Calculated properties

crystal	symmetry	case	functional	remark	surface energy [J/m2]
HfZr2Rh3	Immm	(010) surface, 8.7 Å film	HSE06 hybrid DFT	doubtful: it includes the strain energy of another functional's geometry	2.17
Co2Pt2NiAl	C2/m	(010) surface, 3.7 Å film	GGA-PBEsol	-	2.35
Au4 La1 Mg2 Zn1(10-10) surface	R-3m, No. 166	6.5 Å film	MS-PBEl	doubtful: it includes the strain energy of another functional's geometry	0.98
Al1 N1 Ta1 Ti1(11-20) surface	P-6m2, No. 187	4.5 Å film	r2SCAN meta-GGA	-	2.33
V4W3Cr	P4/mmm	(110) surface, 8.5 Å film	HSE06 hybrid DFT	doubtful: it includes the strain energy of another functional's geometry	3.21
LaIrSn3	I4mm	(100) surface, 11.9 Å film	r2SCAN meta-GGA	-	0.79
TiAl8	I4/mmm	(001) surface, 3.9 Å film	GGA-PBEsol	-	1.37
Co1 Pt5(10-10) surface	P-62m, No. 189	12.3 Å film	r2SCAN meta-GGA	-	2.00
C1 Co4 Ga2 Mn2(101) surface	I4/mmm, No. 139	8.4 Å film	GGA-PBEsol	-	2.23
EuPtGe3	I4mm	(100) surface, 8.9 Å film	GGA-PBEsol	-	0.90
Al2 Ga1 In3 N6(100) surface	C2, No. 5	14.9 Å film	r2SCAN meta-GGA	-	1.90
Ga3 Ta1 V4(100) surface	Immm, No. 71	8.5 Å film	r2SCAN meta-GGA	-	2.19